Computed values

formula	space group	functional	remark	E_f [eV atom⁻¹]	experiment
CsCu2P	I41/amd	DFT (PBEsol)	-	-0.1	-
Ta₂Si (ditantalum silicide)	I4/mcm	AM05	doubtful: it includes the strain energy of another functional's geometry	-0.6	formation enthalpy = -125.5 kJ/mol (298 K)
Mg₂Sn₂SbPAs₂	P1	DFT (PBEsol)	-	-0.2	-
Ga₅AlP₂Sb₄	C2	DFT (PBEsol)	-	-0.2	-
Cu3AgIn5	I-4m2	DFT-LDA	-	0.1	-
CeCo2Ga2	I4/mmm	DFT (PBEsol)	-	-0.4	-
VGe₂ (vanadium digermanide)	I4/mmm	r2SCAN+SOC	-	-0.1	-
Pb3CdSe4	I4/mmm	DFT (PBEsol)	-	-0.5	-
In₅AlN₄P₂	P3m1	PET-OMAD-S (machine-learned potential)	-	-0.1	-
SrAuBi	I4₁md	DFT (PBEsol)	-	-0.7	-
AlGaS₂	Cm	rVV10	-	-0.9	-
MgAg₂SnSe₄	I4̄2m	DFT (PBEsol)	-	-0.4	-
Sc₄AsSe₃	Cmmm	SevenNet-l3i5 (machine-learned potential)	-	-1.6	-
LuS₂	C2/m	WC	-	-1.7	-
HfBi	P63/mmc	DFT (PBEsol)	-	-0.1	-
In₃Al₂Ga₂N₂As₅	Cm	r2SCAN meta-GGA	-	-0.4	-